Relaxed structures from a DFT study of Si on Zr's site in a stack of amorphous ZrO2 between TiN(001) electrodes with 5.2 more O per nm²

They can include metastable forms and reference structures, such as a clean host or a free molecule. Learned potentials proposed many of the starting structures, and made any amorphous part.

A periodic cell (N65O116SiTi65Zr51), relaxed in r2SCAN:
298
Lattice="10.79 0 0 0 10.79 0 -0.3467 -0.4592 28.3002" pbc="T T T"
Ti 5.812 1.713 0.002
Ti 5.013 5.864 0.042
Ti 6.66 8.29 0.047
N 10.366 0.434 0.098
N 7.903 2.087 0.117
N 1.262 2.954 0.136
N 2.903 5.469 0.121
N 7.075 6.244 0.148
N 0.423 7.164 0.093
Ti 2.471 7.539 0.053
N 8.737 8.736 0.142
N 6.229 10.392 0.114
N 3.741 1.279 0.22
N 5.424 3.759 0.155
N 9.584 4.569 0.155
N 4.555 7.905 0.248
Ti 4.157 9.95 0.17
N 2.104 9.541 0.252
N 9.976 2.51 2.149
N 8.316 0.028 2.159
Ti 10.392 0.424 2.171
N 1.659 0.861 2.175
Ti 3.709 1.296 2.24
N 5.824 1.686 2.169
Ti 7.924 2.107 2.2
Ti 1.235 2.912 2.21
N 3.321 3.361 2.152
Ti 5.425 3.763 2.229
N 7.491 4.17 2.181
Ti 9.566 4.589 2.191
N 0.835 5.021 2.155
Ti 2.886 5.411 2.231
N 4.989 5.831 2.188
Ti 7.097 6.237 2.239
N 9.146 6.668 2.163
Ti 0.396 7.116 2.2
N 2.483 7.497 2.185
N 6.659 8.325 2.187
Ti 8.763 8.758 2.189
N 0.005 9.169 2.214
N 4.159 9.988 2.235
Ti 6.266 10.411 2.238
Ti 4.569 7.892 2.266
Ti 2.028 9.598 2.258
Ti 8.315 0.027 4.318
N 10.383 0.444 4.312
Ti 1.654 0.858 4.348
Ti 5.825 1.684 4.306
N 7.896 2.099 4.307
Ti 9.971 2.511 4.31
N 1.249 2.934 4.333
Ti 3.318 3.349 4.331
N 5.402 3.76 4.319
Ti 7.49 4.165 4.333
N 9.554 4.594 4.312
Ti 0.83 5.015 4.323
N 2.903 5.424 4.327
Ti 4.982 5.839 4.319
N 7.065 6.25 4.33
Ti 9.143 6.675 4.3
N 0.412 7.091 4.328
Ti 2.476 7.505 4.346
Ti 6.654 8.334 4.291
N 8.721 8.741 4.318
Ti 4.155 9.992 4.305
N 6.234 10.403 4.329
N 3.735 1.274 4.351
N 4.572 7.915 4.357
Ti -0.007 9.165 4.354
N 2.074 9.581 4.357
Ti 10.392 0.448 6.446
Ti 7.902 2.086 6.402
N 9.968 2.515 6.45
Ti 1.244 2.924 6.444
Ti 5.384 3.744 6.402
N 7.474 4.161 6.45
Ti 9.565 4.598 6.441
Ti 2.891 5.439 6.43
Ti 7.082 6.256 6.426
Ti 0.358 7.087 6.447
Ti 6.193 10.397 6.443
N 8.299 0.028 6.452
N 1.666 0.861 6.487
Ti 3.742 1.242 6.463
N 5.814 1.688 6.458
N 3.315 3.344 6.487
N 0.833 5.015 6.479
N 4.978 5.835 6.457
N 9.122 6.673 6.459
N 2.486 7.507 6.51
Ti 4.609 7.944 6.454
N 6.639 8.326 6.466
Ti 8.673 8.733 6.452
N -0.005 9.16 6.466
Ti 2.115 9.591 6.459
N 4.156 9.986 6.458
N 9.551 4.575 8.442
N 8.672 8.773 8.447
N 10.349 0.459 8.464
N 3.774 1.241 8.544
N 7.907 2.083 8.492
N 5.379 3.754 8.465
N 2.904 5.448 8.51
N 7.055 6.169 8.459
N 0.388 7.084 8.53
N 4.567 7.916 8.475
N 2.092 9.579 8.535
N 6.209 10.447 8.457
N 1.234 2.951 8.576
Ti 7.491 4.114 8.603
Ti 2.5 7.555 8.648
Ti 8.279 0.062 8.697
Ti 3.345 3.36 8.7
Ti 0.814 5.072 8.732
Ti 4.965 5.795 8.689
Ti -0.026 9.152 8.717
Ti 1.657 0.813 8.808
Ti 5.771 1.716 8.786
Ti 9.963 2.531 8.824
Ti 8.983 6.712 9.005
Ti 6.636 8.334 9.024
Ti 4.298 9.939 9.115
O 7.62 7.559 10.405
O 10.578 9.182 10.447
O 8.097 0.099 10.536
O 1.4 1.024 10.52
O 7.577 3.924 10.472
O 5.07 5.807 10.504
O 5.606 9.125 10.457
O 5.865 1.897 10.622
O 3.299 3.298 10.575
O 0.952 4.913 10.582
O 9.328 5.983 10.649
O 9.938 2.609 10.653
O 2.649 7.849 10.669
O 3.595 10.354 10.944
Zr 1.362 2.912 11.296
Zr 7.283 5.665 11.522
Zr 7.947 2.031 11.614
Si 2.689 9.194 11.638
Zr 9.233 9.543 11.905
Zr 3.912 6.526 12.089
Zr 4.646 2.75 12.236
Zr 10.609 5.732 12.227
Zr 5.62 9.873 12.382
O 9.382 0.658 12.512
O 6.222 4.035 12.598
O 10.082 7.705 12.58
O 7.419 8.959 12.57
O 1.475 9.686 12.593
O 2.647 1.985 12.702
O 5.877 6.587 12.727
O 3.849 8.574 12.713
O 6.284 0.949 12.876
O 3.675 4.629 12.946
O 1.802 6.679 12.92
O 0.864 4.056 13.003
O 8.754 5.158 12.959
O 8.349 2.602 13.554
O 4.134 -0.056 13.91
Zr 2.155 0.602 14.108
Zr 0.534 8.167 14.131
O 9.399 9.458 14.158
O 4.802 2.755 14.278
O 3.977 6.59 14.29
Zr 5.428 5.024 14.404
Zr 2.1 5.169 14.377
O 5.902 9.095 14.43
Zr 9.182 0.911 14.539
O 0.104 6.079 14.508
O 0.37 1.384 14.587
Zr 7.63 8.12 14.567
O 7.225 6.151 14.809
Zr 8.472 4.247 14.892
Zr 3.944 8.673 14.994
Zr 5.477 1.039 15.117
O 2.038 9.409 15.052
O 7.41 0.759 15.734
O 6.716 3.896 15.797
O 2.531 1.447 15.917
O 9.378 2.643 15.933
O 1.107 4.166 16.029
O 2.151 6.667 15.955
O -0.129 8.099 16.034
O 4.34 4.904 16.258
O 9.826 0.087 16.461
O 9.156 5.436 16.498
O 4.601 10.25 16.454
Zr 0.604 2.253 16.59
O 4.68 7.688 16.611
O 7.465 8.226 16.609
Zr 0.276 6.125 16.716
O 4.929 1.976 16.822
Zr 8.437 1.025 17.642
Zr 5.534 3.704 17.633
Zr 3.435 6.325 17.555
Zr 0.096 9.433 17.585
O 1.184 0.405 17.773
Zr 5.725 9.023 17.837
Zr 3.352 0.975 17.882
Zr 8.132 6.557 17.878
O 10.043 7.421 18.255
O 10.04 2.206 18.392
O 7.285 2.654 18.439
O 1.477 5.894 18.416
O 6.983 -0.163 18.485
O 1.964 2.618 18.456
O 1.833 8.726 18.491
O 6.649 5.363 18.632
O 4.075 4.798 18.741
O 4.487 10.275 19.015
O 9.686 10.337 19.022
O 4.458 7.606 19.072
O 4.489 2.232 19.184
O 9.273 5.286 19.225
O 7.165 7.951 19.154
Zr 0.465 1.188 19.692
O 2.4 0.397 19.938
Zr 2.947 3.654 20.001
Zr 8.166 3.746 19.997
Zr 0.127 6.518 20.005
Zr 3.056 9.052 20.037
Zr 5.96 0.902 20.181
Zr 5.904 6.687 20.486
Zr 8.236 9.37 20.53
O 8.034 0.706 20.753
O 10.027 8.205 20.771
O 6.462 2.754 20.97
O 1.681 7.653 21.02
O 6.238 9.753 21.006
O 1.316 2.571 21.075
O 1.763 5.099 21.074
O 9.529 2.896 21.225
O 7.257 5.108 21.281
O 4.583 5.317 21.396
O 0.234 0.24 21.585
O 7.309 7.588 21.643
O 4.389 7.833 21.62
O 3.713 2.94 21.686
O 10.067 5.598 21.67
O 4.692 0.655 21.826
Zr 2.661 1.107 22.004
O 2.748 9.787 21.995
Zr 0.505 8.946 22.349
Zr 0.32 4.034 22.412
Zr 2.894 6.336 22.362
Zr 9.059 1.158 22.503
Zr 5.61 3.776 22.467
O 8.925 9.756 22.464
Zr 5.023 9.568 22.684
Zr 8.294 6.223 22.799
O 7.72 2.417 23.473
O 9.998 7.652 23.586
O 1.939 7.761 23.574
O 10.398 2.509 23.675
O 2.116 1.816 23.836
O 1.521 5.114 23.768
O 6.728 5.103 23.778
O 3.997 5.706 24.006
O 6.618 9.949 23.984
O 1.037 10.097 24.032
O 4.875 2.868 24.073
O 9.552 4.956 24.071
O 7.529 7.416 24.32
O 3.945 -0.202 24.369
O 9.414 0.314 24.43
O 4.658 8.238 24.41
Zr 8.6 9.203 24.511
Zr 8.602 3.347 24.944
Zr 0.453 1.07 24.983
Zr 5.711 6.536 24.953
Zr 2.443 9.031 25.074
Zr 3.781 1.756 25.181
Zr -0.276 6.449 25.342
Zr 2.716 5.175 25.589
Zr 5.636 9.816 25.8
O 9.928 8.299 26.047
O 1.961 7.112 26.209
O 1.999 1.156 26.329
O 9.797 2.2 26.294
O 0.681 4.787 26.325
O 7.738 10.096 26.339
O 5.306 1.018 26.419
O 3.15 3.365 26.364
O 7.207 3.643 26.355
O 8.923 5.914 26.419
O 4.6 5.626 26.457
O 6.162 7.893 26.504
O 0.811 9.966 26.528
O 3.742 9.42 26.619
Ti -0.268 8.83 27.791
Ti 1.408 0.344 27.979
Ti 7.129 3.699 28.124
Ti 7.948 10.33 28.144
Ti 9.653 2.079 28.166
Ti 0.499 4.551 28.176
Ti 8.794 6.22 28.201
Ti 2.952 2.902 28.273

A periodic cell (N65O116SiTi65Zr51), relaxed in r2SCAN:
298
Lattice="10.79 0 0 0 10.79 0 -0.3467 -0.4592 28.3002" pbc="T T T"
Ti 5.008 5.875 0.034
Ti 2.467 7.55 0.045
Ti 6.655 8.302 0.035
N 10.359 0.444 0.107
N 7.899 2.099 0.121
N 1.257 2.97 0.142
N 2.9 5.476 0.128
N 0.421 7.177 0.105
N 8.731 8.752 0.15
N 6.226 10.402 0.117
N 3.739 1.293 0.223
N 5.421 3.771 0.157
N 9.579 4.583 0.159
N 7.071 6.256 0.156
N 4.552 7.915 0.25
N 2.097 9.554 0.249
Ti 4.153 9.96 0.164
N 8.311 0.041 2.173
Ti 10.387 0.438 2.176
N 1.655 0.875 2.18
Ti 3.708 1.311 2.242
N 5.82 1.7 2.174
Ti 7.916 2.123 2.205
N 9.971 2.525 2.156
Ti 1.234 2.925 2.215
N 3.318 3.375 2.158
Ti 5.419 3.778 2.232
N 7.486 4.185 2.192
Ti 9.561 4.604 2.199
N 0.831 5.036 2.166
Ti 2.885 5.423 2.236
N 4.986 5.845 2.196
Ti 7.089 6.251 2.246
N 9.142 6.684 2.177
Ti 0.394 7.134 2.204
N 2.48 7.51 2.19
N 6.655 8.34 2.195
Ti 8.76 8.773 2.198
N 0 9.182 2.236
N 4.155 10.003 2.236
Ti 6.262 10.424 2.242
Ti 4.566 7.906 2.272
Ti 2.022 9.613 2.258
Ti 8.304 0.045 4.332
N 10.379 0.464 4.313
Ti 5.819 1.702 4.314
N 7.89 2.117 4.315
Ti 9.963 2.532 4.315
N 1.245 2.954 4.335
Ti 3.317 3.37 4.343
N 5.398 3.779 4.334
Ti 7.481 4.184 4.343
N 9.547 4.611 4.322
Ti 0.824 5.032 4.337
N 2.901 5.441 4.338
Ti 4.984 5.858 4.328
N 7.06 6.268 4.349
Ti 9.132 6.685 4.317
N 0.408 7.103 4.332
Ti 6.65 8.351 4.306
N 8.714 8.758 4.334
Ti 4.155 10.005 4.309
N 6.23 10.419 4.337
Ti 1.653 0.88 4.353
N 3.732 1.292 4.354
Ti 2.476 7.515 4.352
N 4.57 7.93 4.369
Ti -0.005 9.18 4.383
N 2.074 9.596 4.353
Ti 10.382 0.488 6.434
Ti 7.886 2.112 6.413
Ti 1.236 2.956 6.443
Ti 5.386 3.777 6.429
Ti 2.905 5.456 6.438
N 8.297 0.047 6.456
N 1.664 0.885 6.485
Ti 3.744 1.271 6.464
N 5.809 1.71 6.47
N 9.958 2.538 6.456
N 3.315 3.366 6.5
N 7.464 4.182 6.473
Ti 9.542 4.612 6.454
N 0.826 5.031 6.49
N 4.977 5.855 6.487
Ti 7.07 6.272 6.462
N 9.112 6.689 6.474
Ti 0.351 7.081 6.452
N 2.485 7.515 6.512
Ti 4.611 7.949 6.474
N 6.639 8.344 6.497
Ti 8.669 8.744 6.455
N -0.004 9.176 6.486
Ti 2.131 9.604 6.455
N 4.156 10.004 6.463
Ti 6.188 10.413 6.466
N 10.345 0.48 8.457
N 3.758 1.256 8.548
N 7.893 2.104 8.508
N 5.374 3.787 8.509
N 9.538 4.591 8.465
N 2.91 5.473 8.543
N 7.044 6.195 8.51
N 0.354 7.102 8.545
N 4.552 7.929 8.512
N 8.733 8.807 8.508
N 2.096 9.593 8.476
N 6.216 10.471 8.456
N 1.224 2.974 8.572
Ti -0.009 9.172 8.57
Ti 8.302 0.087 8.68
Ti 3.347 3.406 8.711
Ti 7.477 4.121 8.674
Ti 0.774 5.077 8.736
Ti 2.495 7.509 8.659
Ti 1.636 0.884 8.765
Ti 5.763 1.709 8.813
Ti 9.946 2.55 8.84
Ti 4.977 5.84 8.796
Ti 8.957 6.737 9.043
Ti 6.59 8.422 9.074
Ti 4.16 9.974 9.107
O 7.645 7.658 10.432
O 8.148 0.086 10.515
O 1.362 1.062 10.493
O 7.562 3.916 10.523
O 5.55 9.253 10.467
O 0.298 9.36 10.474
O 5.825 1.877 10.642
O 3.281 3.344 10.574
O 0.896 4.922 10.583
O 5.125 5.984 10.644
O 9.933 2.613 10.661
O 9.249 5.961 10.696
O 2.438 7.806 10.657
O 3.244 10.19 10.767
Si 1.863 9.339 11.111
Zr 1.348 2.936 11.295
Zr 7.943 1.995 11.642
Zr 7.278 5.707 11.595
Zr 9.251 9.492 11.857
Zr 3.791 6.709 12.146
Zr 4.62 2.823 12.259
Zr 10.588 5.72 12.263
O 10.23 7.731 12.401
Zr 5.618 9.902 12.401
O 9.391 0.579 12.503
O 7.434 9.025 12.541
O 6.228 4.097 12.643
O 2.646 1.985 12.667
O 1.434 9.695 12.658
O 4.115 8.543 12.795
O 6.345 1.004 12.908
O 3.701 4.684 12.931
O 1.82 6.657 12.909
O 0.862 4.048 13.004
O 8.722 5.278 13.104
O 6.276 6.664 13.105
O 8.455 2.599 13.517
O 4.164 -0.009 13.885
Zr 2.169 0.556 14.053
Zr 0.546 8.194 14.113
O 9.413 9.333 14.091
O 4.748 2.776 14.269
O 4 6.585 14.286
Zr 2.131 5.14 14.375
Zr 9.194 0.834 14.532
Zr 5.468 5.033 14.454
O 0.131 6.108 14.482
Zr 7.525 7.998 14.483
O 5.99 9.218 14.496
O 0.373 1.322 14.563
Zr 4 8.695 14.945
Zr 8.479 4.162 14.962
O 2.084 9.373 15.036
Zr 5.505 1.068 15.109
O 7.237 6.093 15.348
O 7.428 0.771 15.731
O 6.707 3.709 15.749
O 2.516 1.396 15.893
O 9.395 2.55 15.935
O 1.149 4.12 15.982
O 2.191 6.605 15.953
O -0.075 8.088 16.023
O 4.381 4.889 16.266
O 9.812 0.004 16.437
O 4.602 10.266 16.446
Zr 0.64 2.225 16.563
O 9.293 5.241 16.551
O 4.716 7.679 16.579
O 7.49 8.301 16.567
Zr 0.308 6.12 16.709
O 4.884 1.967 16.801
Zr 3.465 6.318 17.545
Zr 8.456 1.004 17.622
Zr 8.037 6.522 17.61
Zr 0.085 9.39 17.584
Zr 5.521 3.658 17.65
O 1.178 0.369 17.762
Zr 5.747 9.022 17.799
Zr 3.356 0.926 17.854
O 9.998 7.373 18.187
O 10.043 2.182 18.387
O 1.963 2.586 18.433
O 7.286 2.63 18.427
O 1.478 5.878 18.414
O 6.996 -0.174 18.484
O 6.62 5.368 18.527
O 1.832 8.691 18.481
O 4.063 4.771 18.734
O 4.455 7.588 19.048
O 4.494 10.25 19.003
O 9.688 10.323 19.019
O 7.169 7.903 19.082
O 4.494 2.207 19.166
O 9.244 5.264 19.214
Zr 0.465 1.149 19.671
O 2.403 0.362 19.93
Zr 2.928 3.629 19.977
Zr 8.199 3.727 19.966
Zr 0.061 6.484 19.952
Zr 3.06 9.016 20.02
Zr 5.969 0.884 20.163
Zr 5.934 6.666 20.42
Zr 8.229 9.334 20.481
O 8.033 0.676 20.748
O 10.027 8.188 20.735
O 6.464 2.731 20.955
O 1.671 7.628 21.008
O 6.239 9.721 20.984
O 1.31 2.538 21.058
O 1.754 5.063 21.065
O 9.533 2.869 21.224
O 7.24 5.085 21.239
O 4.575 5.302 21.365
O 0.246 0.206 21.582
O 7.332 7.563 21.594
O 4.4 7.808 21.596
O 3.706 2.915 21.662
O 10.053 5.569 21.665
O 4.701 0.637 21.814
Zr 2.665 1.08 21.98
O 2.776 9.759 21.997
Zr 2.892 6.318 22.319
Zr 0.5 8.913 22.329
Zr 5.593 3.767 22.42
Zr 0.321 4.008 22.39
O 8.925 9.726 22.442
Zr 9.068 1.125 22.481
Zr 5.022 9.55 22.653
Zr 8.275 6.191 22.769
O 7.728 2.376 23.467
O 9.988 7.631 23.57
O 1.932 7.723 23.563
O 10.403 2.491 23.678
O 6.701 5.094 23.741
O 2.12 1.782 23.823
O 1.511 5.085 23.764
O 3.986 5.709 23.993
O 6.617 9.929 23.976
O 1.053 10.064 24.027
O 4.868 2.87 24.053
O 9.524 4.944 24.083
O 7.515 7.399 24.293
O 3.963 -0.202 24.369
O 9.423 0.287 24.417
O 4.636 8.234 24.404
Zr 8.591 9.189 24.48
Zr 8.612 3.304 24.925
Zr 5.704 6.526 24.931
Zr 0.463 1.038 24.972
Zr 2.478 9.004 25.032
Zr 3.78 1.761 25.16
Zr -0.293 6.446 25.317
Zr 2.706 5.184 25.565
Zr 5.631 9.824 25.787
O 9.933 8.304 26.031
O 1.969 7.114 26.211
O 1.996 1.185 26.34
O 9.801 2.177 26.299
O 7.224 3.651 26.349
O 0.671 4.799 26.328
O 7.734 10.105 26.335
O 5.302 1.027 26.419
O 3.153 3.379 26.355
O 8.916 5.951 26.431
O 4.599 5.631 26.453
O 6.16 7.897 26.495
O 0.793 10 26.527
O 3.736 9.424 26.616
Ti -0.271 8.849 27.769
Ti 1.403 0.363 27.975
Ti 7.94 -0.45 28.132
Ti 7.131 3.711 28.114
Ti 9.65 2.089 28.163
Ti 2.944 2.912 28.247
Ti 0.494 4.564 28.172
Ti 8.791 6.233 28.204
Ti 5.459 1.266 28.296
